Computed values

Crystal & Case & Theory & Remark & Shortest Zn–O bond length [Å] & Longest Zn–O bond length [Å] & Zinc–chlorine bond distance to the adsorbate [Å] \\
\hline
ZnO(0001) (wurtzite, hydroxylated, 5.6 bridging OH/nm²) & surface Zn atom (bonded to 3 O, and to Cl of the adsorbate; 1.3 Å below the adsorbate-free surface's top heavy atom) beside the adsorbed product of the step O-SnCl3* + H2O → O-SnCl2(OH)* + HCl (earlier: SnCl4 binds at O-H and loses Cl as HCl), coverage 0.92 per nm² & r2SCAN+rVV10 & the slab has an unscreened polarization field; the product may have lower forms & 1.95 & 1.97 & 2.29 \\